Computed values

Compound & Symmetry & Case & Functional & Remark & Result \\
\hline
BaCoNiAs$_2$(100) surface & I$\bar{4}$m2, No. 119 & thickness t = 4.0 Å & PBEsol & doubtful: it includes the strain energy of another functional's geometry & surface energy γ 1.0 J/m^2 \\
ordered SnSe$_{0.5}$Te$_{0.5}$(11$\bar{2}$0) surface & R$\bar{3}$m, No. 166 & thickness t = 8.6 Å & PBEsol & - & electron affinity χ 4.0 eV \\
ordered Cd$_{0.5}$Zn$_{0.5}$S(11$\bar{2}$0) surface & P3m1, No. 156 & thickness t = 3.9 Å & PBE+D3(BJ) & - & ionization energy 6.2 eV \\
Hf2N2ClBr & R3m & - & PBE+D3(BJ) & - & effective mass of electrons 0.96 m₀ \\
GaIn$_2$P$_2$As & P3m1, No. 156 & neutral missing phosphorus atom (next to 1 Ga and 3 In), 24 atoms/cell & HSE06 & - & theoretical largest energy gap near the Fermi level 0.509 eV; theoretical occupied-unoccupied gap 0.000 eV \\
ordered Ge$_{0.5}$Si$_{0.5}$O$_2$ & C2, No. 5 & - & PBEsol & - & atomic volume 17 Å³ per atom \\
ZrBr$_4$ & P2/c, No. 13 & - & r2SCAN+D3(BJ) & doubtful & harmonic mean of the directional hole effective masses 1.265 m₀ \\
2H-TaS$_2$ & - & two-dimensional structure, number of layers: 2 & r2SCAN+D3(BJ) & - & cleavage energy 0.5 J/m^2 \\
ReRu$_3$(0001) surface & P6$_3$/mmc, No. 194 & thickness t = 4.3 Å & r²SCAN & - & work function Φ 5.0 eV \\
HfTiVN$_3$ & P3m1, No. 156 & - & r2SCAN+rVV10 & doubtful & density of states N(E) averaged over approximately E$_F$ ± 0.2 eV 0.495 states/eV per atom \\
ordered LiCl$_{0.5}$Br$_{0.5}$ & P4/mmm, No. 123 & - & HSE06@PBE & - & theoretical largest energy gap near the Fermi level 6.638 eV; theoretical occupied-unoccupied gap 6.638 eV \\
NiCuIn$_2$ & P4/mmm, No. 123 & - & PBE & - & density of states N(E) averaged over approximately E$_F$ ± 0.4 eV 0.319 states/eV per atom \\